* amorphous Al2O3 with 7.2 OH groups/nm², Hf atom (bonded to 4 O, and to 3 O of the surface) of intact adsorbed Hf(OiPr)4, coverage 0.45 × 10¹⁴ cm⁻²: r2SCAN ΔSCF on r2SCAN+rVV10 geometries (remark: its lab check passed, but had no case like this; one small patch, and a learned potential made the glass; the surface is metastable, as it has a lower form; its calibration, in a metal, may not carry over; less sure for a transition metal in a compound) core-level Hf 4f7/2 binding energy (from the vacuum level of the adsorbate-free surface, calibrated to one measured line) 21.25 eV
* a-SiO2 (4.1 F/nm²), etch step (*O)2SiF2 + ClF3(g) → (*O)SiF3 + *OClF2 (ClF3 breaking the Si-O back bond; once the site has reacted with 1 HF), reacting Si: initial d(Si-F) = 1.56, 1.57 Å, d(Si-O) = 1.60, 1.60 Å, 1.60 Å bond broken, 1.45 nm² supercell: r2SCAN+rVV10 (remark: one patch of a glass that a learned potential made; one site of one small amorphous model; the surface is metastable, as it has a lower form; charges from the smooth valence density) Bader charge of the reacting Si atom at the transition state 3.29 e, Bader charge of the reacting O atom at the transition state -1.37 e, Bader charge of the reacting Cl atom at the transition state 1.28 e, Bader charge of the reacting F atom at the transition state -0.77 e
* transition state for the gas-phase abstraction reaction Zn(C2H5)2 + O → Zn(C2H4)(C2H5) + OH, triplet pathway: ωB97X-D3(BJ) magnitude of the imaginary frequency 1559 cm-1, Zn-O distance (additional bond between the two reactants) 1.83 Å, Zn-O Mayer bond order (additional bond between the two reactants) 0.85, C-O distance (additional bond between the two reactants) 2.41 Å, C-O Mayer bond order (additional bond between the two reactants) 0.14, total Hirshfeld charge on the first reactant's atoms 0.37 e
* amorphous oxide of In and Zn in the atomic ratio 5:1, O atom (bonded to 3 In and 1 Zn; 4.00 Å from the defect) at an O vacancy (charge +2; the missing O was bonded to 3 In; nearest metals In at 2.1 Å, In at 2.1 Å, In at 2.7 Å, Zn at 3.0 Å and In at 3.8 Å): DFT-r2SCAN (remark: such values missed their lab check; a learned potential made the glass; the sign means little, as η is near 1) quadrupole coupling C_Q of ¹⁷O 0.98 MHz, field-gradient asymmetry η 0.99
* bare 4H-SiC(11-20), C atom (in CH3; bonded to 3 H, and to Si of the surface) of reacted InMe3 (split into CH3In (on C and Si), CH3 (on Si) and CH3 (on C)), coverage 0.93 per nm²: PBEsol ΔSCF on r2SCAN+rVV10 geometries (remark: not checked against measurements; other products may be lower) core-level C 1s binding-energy shift (relative to C bonded to 3 H and In in gaseous InMe3) -0.71 eV
* AlN, Ca_Al-Ti_Al, charge +1, spin 1/2, about C1 symmetry, nucleus: Al with 4 N at 1.85 to 1.90 Å, 1.9 Å from the atom with the most spin, the lower in isotropic coupling's size of 2 such: r2SCAN on HSE06 geometries (remark: the isotropic part lacks core polarization) isotropic ²⁷Al hyperfine coupling a -25.5 MHz, axial ²⁷Al hyperfine coupling b (A∥ = a + 2b) 0.52 MHz
* heavily cadmium-doped 3C-SiC (F-43m, doping concentration 1.5×10²¹ cm⁻³, 3.12% Si-site substitution), periodic dopants in charge state q = 0, undoped lattice parameters from r2SCAN, w/o SOC: TASK on r2SCAN geometries (remark: not checked against measurements) magnetic moment per dopant 2 μB, magnetic moment on Cd 0.20 μB, magnetic moment on Cd's neighbors 0.71 μB
* [MoO(C5H7O2)(OH)2(H2O)] in water, distorted octahedral, doublet, ligand bound by 2 carbonyl O; ligand, in any protonation state: acetylacetonate: ωB97M-V/SMD//B3LYP-D4 with no outer waters HOMO energy -8.867 eV, LUMO energy (may be a diffuse state) -0.088 eV, continuum solvation energy -102.1 kJ/mol, dipole moment 8.39 D
* Si diffusion along the Σ7 (21-30)[0001] symmetric tilt grain boundary in hcp Ru: DFT-r2SCAN (remark: this method missed its lab check) migration barrier of the pair of substitutional Si and a vacancy on Ru sites (along [0001]) 2.39 eV, migration barrier of the pair of substitutional Si and a vacancy on Ru sites (along [4-510]) 3.23 eV, migration barrier of the Si interstitial or interstitialcy (along [0001]) 1.02 eV
* surface reaction CH3CH(CH3)OH* → CH3CH(CH2)OH* + H* over Ir(111) at a Me-amd coverage of 2.5 per nm², 1.61 nm² cell, Me-amd: N,N'-dimethylacetamidinate: rev-vdW-DF2 (remark: this method missed its lab check on clean surfaces' barriers) activation barrier from the adsorbed reactant 1.03 eV
* gaseous WF4Cl2, name: dichlorotetrafluorotungsten: binary-encounter-Bethe (BEB) theory on G0W0 levels//ωB97X-D3(BJ) (remark: not checked against measurements) total electron-impact ionization cross section at 200 eV 12.7 Å², total electron-impact ionization cross section at 500 eV 7.96 Å², total electron-impact ionization cross section at 1000 eV 4.97 Å²
* BN (space group F-43m), Si on B's site next to a vacancy of B, charge 0, spin 1, about Cs symmetry, nucleus: B with 4 N at 1.52 to 1.59 Å, 3.06 Å from the atom with the most spin, mean of 2 alike: r2SCAN on HSE06 geometries quadrupole coupling eQVzz/h of ¹¹B -0.54 MHz, net spin on the atom (in its Voronoi cell) -0.002 electrons
* amorphous In-Zn oxide (In:Zn = 2:1), O atom (neighbours In at 2.05 Å (which has 5 O), In at 2.13 Å (4 O), In at 2.19 Å (5 O); 3.24 Å from the defect) at an O vacancy (charge 0; the missing O was bonded to 3 In and 1 Zn; nearest metals In at 2.0 Å, In at 2.1 Å, In at 2.5 Å, Zn at 2.8 Å and In at 3.0 Å): r2SCAN ΔSCF (remark: not checked against measurements; a learned potential made the glass; it may ionize in a larger cell) core-level O 1s binding-energy shift (relative to its element's mean in the defect-free film) -0.45 eV
* bare Ge(100), with buckled dimers (p(2×2)), O atom (bonded to H and C) of intact adsorbed CF3COOH, coverage 0.78 per nm²: r2SCAN ΔSCF on r2SCAN+rVV10 geometries core-level O 1s binding energy (from the vacuum level of the adsorbate-free surface, calibrated to one measured line) 537.44 eV
* monoclinic HfO2 (space group P21/c), Sn_Hf-Ti_Hf, charge 0, atom: Sn with 7 O at 2.02 to 2.44 Å, part of the defect: DFT-r2SCAN Bader charge of Sn (ground state) 2.56 e
* Zn2SnO4 (P4122), with 12.5% of Zn replaced by Ti (3.1 × 10^21 cm^-3), neutral dopants in a periodic cell, adjacent to 6 O, pure-host r2SCAN lattice: DFT-r2SCAN (remark: not checked against measurements) change from spin-orbit coupling in the Fermi level's depth in the band (undoped host with as many electrons in rigid bands) -0.001 eV
* Be-doped BP (F-43m, 6.25% of B sites substituted, 2.7×10²¹ cm⁻³), periodic dopants in charge state q = 0, undoped lattice parameters from r2SCAN, w/o SOC: LAK on r2SCAN geometries (remark: the same calculation in HSE06 missed its lab check) optical effective mass of the holes 0.458 m_e, unscreened plasma energy 2.84 eV
* polar orthorhombic (Pca21) HfO2 with Mg on 3.12% of the cation sites and W on 3.12% of the cation sites, stress-free, one quasi-random Hf30MgWO64 cell: r2SCAN+rVV10 (remark: not checked against measurements) Hill bulk modulus 217 GPa, Hill shear modulus 116 GPa
* β-Si3N4(0001) terminated with 6.0 NH2/nm² and 6.0 NH/nm², etch step (*N)Si(OH)3 + H2O(g) + NH3(g) → *NH + NH3(g) + Si(OH)4(g) (H2O breaking the last Si-N back bond, with NH3 as the proton's relay; once the site has reacted with 2 H2O), lateral cell area of 1.50 nm²: rev-vdW-DF2//r2SCAN+rVV10 (remark: not checked against measurements) reaction energy (from the separated reactants to the separated products) -0.10 eV
* dissociation of adsorbed SiH3Cl into SiH2Cl* and H* on Si-terminated NbSi2(10-12) bearing 7.8 CH3 per nm², simulation cell of 1.53 nm² in the surface plane: rev-vdW-DF2 (remark: the surface itself rearranges; the layer rearranges into a higher form than its reference, and a lower one may exist; may include a further rebuilding of the surface) Si-H distance in the transition state (breaking bond) 2.18 Å, magnitude of the transition state's imaginary frequency (rigid slab) 330 cm-1, net Bader charge on the adsorbate in the transition state -0.75 e, zero-point correction to the forward barrier -0.05 eV
* β-ZrF4 (100) facet, reaction Zr(tfac)4* → Zr vacancy + Zr(tfac)4(g) (tfac = trifluoroacetylacetonate) at a top Zr atom (originally bonded to 6 F), lateral cell area of 1.54 nm²: HSE06-D3(BJ)//r2SCAN+rVV10 (remark: not checked against measurements; a state may be metastable; crowded by its periodic images) desorption energy of the etch product 2.62 eV
* O vacancy with added 2 F near the interface of SiO2 on Si0.75Ge0.25(001) strained to Si, d_int = 0.3 Å (in Si0.75Ge0.25, from interface #1): DFT-HSE06 (remark: one site in one model; this method missed its lab check) isotropic Ge-73 hyperfine coupling of the atom with the most spin (charge state +1) -89.6 MHz
* Ga on As's site near the interface of pseudomorphic In0.5Ga0.5As on InP(001), 6.7 Å into the In0.5Ga0.5As from interface 1, at a site bonded to 2 Ga + 2 In: DFT-r2SCAN (remark: one site in one model; one charge is only metastable; the same calculation in HSE06 missed its lab check) transition level above valence band of In0.5Ga0.5As (0/-1) 0.23 eV, transition level above valence band of In0.5Ga0.5As (-1/-2) 0.56 eV
* GaN, Ca_Ga-Fe_Ga, charge 0, spin 2, about Cs symmetry, nucleus: Ca with 4 N at 2.21 to 2.28 Å, part of the defect, 3.15 Å from the atom with the most spin: PBEsol on HSE06 geometries (remark: the isotropic part lacks core polarization) isotropic ⁴³Ca hyperfine coupling a -0.79 MHz, axial ⁴³Ca hyperfine coupling b (A∥ = a + 2b) 0.14 MHz
* sublimation 1/3 Au3(C5HF6N2)3(s) → AuC5F6HN2(g) (C5HF6N2 has SMILES FC(F)(F)c1cc(C(F)(F)F)[n-]n1), crystalline molecular solid, P-1 symmetry, primitive-cell Z = 2: rev-vdW-DF2 (remark: this method missed its lab check on differences between like compounds; this functional's sublimation energies depend on the pseudopotentials) static sublimation energy (no vibrations) 313.9 kJ/mol, sublimation enthalpy at 298 K (estimated as the static energy minus 2RT) 308.9 kJ/mol
* BSG oxide with a 4:15 B-to-Si atomic ratio (simulation cell Si30B8O72), one HF molecule, at one cell's bottleneck, in a ring of 8 Si and 8 O atoms, centred 2.22 Å from the nearest atom of the undisturbed glass, closest contact H to O 1.70 Å: r2SCAN+rVV10 (remark: the glass is a bond-switching model) length of the hop over the barrier 3.1 Å, largest net move of an atom of the glass in the hop over the barrier 0.4 Å, barrier of that single hop from its shallower side (at coarser settings) 0.21 eV, barrier of that single hop from its deeper side (at coarser settings) 0.22 eV
* diamond (C), B_C-V_C, total spin moment of 0 μB in the +1 charge state and 1 μB in the 0 charge state: HSE06 + one-dimensional multiphonon theory (remark: other routes probably dominate; such values missed their lab check badly, and real capture can be far faster) direct multiphonon capture cross-section at 300 K (hole capture at charge 0) 1.4e-19 cm², direct multiphonon capture cross-section at 150 K (hole capture at charge 0) 1.6e-19 cm², direct multiphonon capture cross-section at 450 K (hole capture at charge 0) 1.9e-19 cm², direct multiphonon capture coefficient at 300 K (hole capture at charge 0) 2.1e-12 cm³/s, activation energy of the capture cross-section near 300 K (hole capture at charge 0) 0.01 eV
* substitutional P on the C sublattice with added H, close to the interface of SiO2 on 4H-SiC(11-20), 2.1 Å into the 4H-SiC from interface 1: DFT-HSE06 (remark: one site in one model; not checked against measurements) binding energy (positive if bound) relative to a free H atom (charge 0 before and after) 2.53 eV, binding energy (positive if bound) relative to a free H atom (charge -1 before and after) 0.77 eV, binding energy (positive if bound) relative to a free H atom (Fermi level at mid-gap of 4H-SiC) 2.53 eV, binding energy (positive if bound) relative to a free H atom (Fermi level at the CBM of 4H-SiC) 1.70 eV
* gas-phase oxidative addition of GeH4 to RhCl(PF3) to form RhH(GeH3)Cl(PF3): ωB97X-D3(BJ) reaction entropy at 298 K and 1 bar -147.3 J/(mol K), zero-point contribution to the reaction enthalpy 7.9 kJ/mol
* isolated In adatom at a close-packed step edge of Nb(110): RPBE (remark: the slab's magnetism may be an artefact) energy at the step's foot relative to the terrace -0.705 eV
* amorphous 1:4:1 indium-gallium-zinc oxide, O atom (bonded to 2 In and 2 Ga; 2.33 Å from the defect) at interstitial H (charge +1; as a hydroxyl; nearest metals Ga at 2.5 Å, Ga at 2.5 Å, Ga at 2.8 Å, Ga at 2.8 Å and In at 3.0 Å): LAK on r2SCAN geometries (remark: such values missed their lab check; a learned potential made the glass) quadrupole coupling C_Q of ¹⁷O 2.36 MHz
* bare wurtzite ZnO(10-10), reaction Zr(NMe2)4 → Zr(NMe2)3* + NMe2* (dissociative adsorption), 1.34 nm² cell: HSE06-D3(BJ)//r2SCAN+rVV10 (remark: not checked against measurements) adsorption energy before reaction (negative if bound) -3.98 eV, reaction energy (from the separated reactants to the product) -3.92 eV, reaction energy (from the separated reactants to the product, at the best site found) -4.35 eV